Calculated properties

Cu3Ru4O12 (space group P-1) by r2SCAN meta-GGA (remark: the magnetic order is undecided) -> magnetic moment 0.00 μB per atom
K2Mg2BiSb (space group P4mm) by rev-vdW-DF2 -> magnetic moment 0.00 μB per atom
Li4CrS2Br3 (space group P-3m1) by r2SCAN meta-GGA -> magnetic moment 0.30 μB per atom
NaGeO(AsO4) (space group Pnma) by r2SCAN meta-GGA -> magnetic moment 0.00 μB per atom
CoGeF8 (space group P21/c) by r2SCAN+U (remark: the magnetic order is undecided) -> magnetic moment 0.00 μB per atom
EuB2O3F2 (space group Pmn21) by r2SCAN meta-GGA (remark: the magnetic order is undecided) -> magnetic moment 0.88 μB per atom
YTe (space group P63/mmc) by r2SCAN meta-GGA -> magnetic moment 0.00 μB per atom
NdZn3As3 (space group P63/mmc) by r2SCAN meta-GGA (remark: 4f moments left out) -> magnetic moment 0.00 μB per atom
Li13Pd3 (space group C2/m) by r2SCAN meta-GGA -> magnetic moment 0.00 μB per atom
rock-salt YbAs by r2SCAN meta-GGA -> magnetic moment 0.00 μB per atom
Cs2NaBi3 (space group P63/mmc) by r2SCAN+rVV10 -> magnetic moment 0.00 μB per atom
BiSc(BO3)2 (space group R32) by HSE06 hybrid DFT -> magnetic moment 0.00 μB per atom
SrCoH3 (space group Pm-3m) by r2SCAN meta-GGA -> magnetic moment 0.00 μB per atom
Mn2FeTiO6 (space group P1) by r2SCAN+U -> magnetic moment 0.40 μB per atom
AlMo(BO3)2 (space group R-3) by r2SCAN+U -> magnetic moment 0.00 μB per atom
Pd6Tl2B (space group Fm-3m) by r2SCAN meta-GGA -> magnetic moment 0.00 μB per atom